DFT results

When BaSiN2 (Cmce) is calculated with r²SCAN, the root-mean-square displacement of nitrogen atoms along a at 298 K is 0.081 angstrom, the rms vibrational amplitude of N in the b direction at 298 K is 0.092 angstrom and the square root of the c-axis mean-square displacement (MSD) of N at 298 K is 0.082 angstrom. We ran r2SCAN+rVV10 on ordered SrSe0.25S0.75 (P4/mmm, #123) and found that its square root of the c-axis mean-square displacement (MSD) of Sr at 298 K is 0.092 angstrom, its rms thermal displacement of Sr atoms normal to the c axis at 298 K is 0.093 angstrom, its square root of the c-axis mean-square displacement (MSD) of Se at 298 K is 0.093 angstrom, its rms thermal displacement of Se atoms normal to the c axis at 298 K is 0.089 angstrom, its square root of the c-axis mean-square displacement (MSD) of S at 298 K is 0.093 angstrom and its rms thermal displacement of S atoms normal to the c axis at 298 K is 0.095 angstrom. When KIn3Cr2O8(OH)6 (R-3m, #166) is calculated with r²SCAN, the square root of the c-axis mean-square displacement (MSD) of O at 298 K is 0.119 angstrom, the rms thermal displacement of O atoms normal to the c axis at 298 K is 0.125 angstrom, the square root of the c-axis mean-square displacement (MSD) of H at 298 K is 0.204 angstrom and the rms thermal displacement of H atoms normal to the c axis at 298 K is 0.153 angstrom. We ran r²SCAN on ErNiSi3 (Cmmm, #65) and found that its root-mean-square displacement of silicon atoms along a at 298 K is 0.081 angstrom, its rms vibrational amplitude of Si in the b direction at 298 K is 0.062 angstrom and its square root of the c-axis mean-square displacement (MSD) of Si at 298 K is 0.087 angstrom.